compound & symmetry & method & zz component of the Y electric-field-gradient tensor in its principal axis system [×10²¹ V/m²] & electric field gradient asymmetry η at the yttrium nucleus & zz component of the Mg electric-field-gradient tensor in its principal axis system [×10²¹ V/m²] & electric field gradient asymmetry η at the magnesium nucleus & magnitude of C$_Q$(Mg) [MHz] & position of the highest-frequency peak in the magnesium NQR spectrum [MHz] \\
\hline
tetragonal YMg$_4$Cu$_2$ & P4$_2$/mnm & DFT (r2SCAN) & 5.79 & 0.32 & -0.86 & 0.16 & 4.14 & 1.24 \\